## LaGaAl2 (space group Amm2, #38)
r2SCAN meta-GGA results
incompressibility: 67 GPa

## Li2MnBr4 (space group Cmmm, #65)
r²SCAN+U results
incompressibility: 22 GPa